Computed values

PBE gives TiHfCN in R3m (+3.6% uniaxial strain along [0001]) a mean transverse strain of -0.710 %.

PBEsol gives GeScSbSe4 in I-4m2, no. 119 (uniaxial [001] strain of +1.2%) a mean transverse strain of -0.074 %.

LDA predicts that RbFeMo2O8 in P-3m1, no. 164 (uniaxial [1-100] strain of -3%) has a mean transverse strain of 2.758 %.

PBE gives rutile TiO2 in P42/mnm (+2.4% uniaxial strain along [001]) a mean transverse strain of -0.824 %.

PBEsol gives ZrVTe8 in P422, no. 89 (uniaxial [110] strain of -1%) a mean transverse strain of 0.213 %.

PBE predicts that ZrW5N6 in P-31m, no. 162 (uniaxial [1-100] strain of -1%) has a mean transverse strain of 0.295 %.

rev-vdW-DF2 predicts that TaMoSe2Te2 in P-6m2, no. 187 (uniaxial [1-100] strain of +1.2%) has a mean transverse strain of -0.329 %.

PBE gives LaYAl2O6 in R32, no. 155 (uniaxial [0001] strain of -3%) a mean transverse strain of 0.570 %.